Simulation summary

bismuth arsenide (R3m, #160) / PET-MAD-S 1.6 (machine-learned potential) (remark: doubtful: it relaxed to a cell whose proportions differ from the given one's by over 8%) / energy of formation: 0.0 eV/atom
Co3Pd (Imm2) / PBEsol / energy of formation: 0.1 eV/atom
Sr3Ti2CrO9 (Cmmm) / PBE+U / energy of formation: -3.2 eV/atom
CuMn₂SbSe₄ (Cm, #8) / LDA (remark: doubtful: it includes the strain energy of another functional's geometry) / energy of formation: -0.1 eV/atom
chalcopyrite copper aluminium ditelluride / PBE / energy of formation: -0.4 eV/atom
aluminum gallium nitride (AlGa₃N₄) (P3m1, #156) / PET-OMat-S+D3(BJ) (machine-learned potential) / energy of formation: -0.8 eV/atom
NaLaHfTiO₆ (F4̄3m, #216) / LAK / energy of formation: -3.5 eV/atom
RuCoPt2Si8 (P4mm) / r²SCAN (remark: doubtful: it includes the strain energy of another functional's geometry) / energy of formation: -0.4 eV/atom
titanium molybdenum rhenium telluride (TiMo₂ReTe₈) (Pmm2, #25) / r²SCAN (remark: doubtful: it includes the strain energy of another functional's geometry) / energy of formation: -0.3 eV/atom
tantalum niobium silicide (Ta₂NbSi₆) (C222, #21) / PBEsol / energy of formation: -0.6 eV/atom
Pb₃Ge₈C (Pm, #6) / LDA / energy of formation: 0.4 eV/atom
zirconium tungsten carbide (Zr₂W₂C₃) (R3m, #160) / r²SCAN / energy of formation: -0.5 eV/atom